Calculated properties

DFT-PBEsol gives monoclinic In4NP2As in Pm, monoclinic ((100) biaxial strain, ε = -2%) a theoretical band gap of 0.0 eV.

Experiment gives Li2ZnGeS4 (α, orthorhombic) a band gap of 4.07 eV. DFT-HSE06 gives orthorhombic Li2ZnGeS4 in Ama2, orthorhombic a theoretical band gap of 3.7 eV.

HSE06@PBE gives rhombohedral Na4HgP2 in R-3m, rhombohedral a theoretical band gap of 1.6 eV.

DFT-HSE06 predicts that trigonal Pb2Mg4SSe5 in P3m1, trigonal has a theoretical band gap of 1.6 eV.

DFT-HSE06 predicts that rhombohedral V3Mo3Si2 in R32, rhombohedral (applied [1-100]–[0001] shear of +3.6%) has a theoretical band gap of 0.0 eV.

DFT-HSE06 predicts that hexagonal Y2NbCu6 in P6/mmm, hexagonal has a theoretical band gap of 0.0 eV.

DFT-HSE06 predicts that NaAlSiO4 in I-4 has a theoretical band gap of 6.7 eV.

In the lab, unstrained VNi2Al (Heusler, Fm-3m) shows a band gap of 0 eV (a metal, no gap). HISS predicts that tetragonal VNi2Al in P4/mmm, tetragonal ((001) biaxial strain, ε = +2%) has a theoretical band gap of 0.0 eV.

DFT-HSE06 predicts that monoclinic Hf8Ni4As3P in Cm, monoclinic ((001) biaxial strain, ε = -0.75%) has a theoretical band gap of 0.0 eV.

HISS predicts that monoclinic Ca3LaRh4Sn8 in Cm, monoclinic has a theoretical band gap of 0.0 eV.

HSE06+D3(BJ) gives C6H3F5O3Se in P-1 (at 1 GPa) a theoretical band gap of 4.7 eV.

PBEsol+DMFT gives orthorhombic YCo2In in Pmma, orthorhombic a theoretical band gap of 0.0 eV.

r2SCAN+rVV10 predicts that monoclinic Cu4Rh2NiAl7 in C2/m, monoclinic (fixed Ru4Rh2NiAl7 cell) has a theoretical band gap of 0.0 eV.

DFT-r2SCAN predicts that FeRh7 in I4/mmm has a theoretical band gap of 0.0 eV.

PBEsol+DMFT predicts that trigonal Pt2Co7Ni in P3m1, trigonal (pressure: 20 GPa) has a theoretical band gap of 0.0 eV.

M06 gives monoclinic Ag2SbGaSe4 in C2, monoclinic a theoretical band gap of 2.0 eV.